DFT results

* rhombohedral IGZO (ZnInGaO4) (R3m), Zr substituting for Ga, ordered model, charge +1, no free-carrier scattering, 1e20 defects/cm³: HSE06 (partly with r2SCAN force constants) + T-matrix and Boltzmann transport (remark: the same calculation in r2SCAN missed its lab check on dopants that give free carriers; the defect's scattering is probably a little low; the real, disordered material conducts heat much less well) mean phonon-defect scattering rate τ⁻¹ at a frequency of 0.5 THz 0.0049 ns⁻¹, mean phonon-defect scattering rate τ⁻¹ at a frequency of 1.5 THz 0.48 ns⁻¹, mean phonon-defect scattering rate τ⁻¹ at a frequency of 4 THz 27 ns⁻¹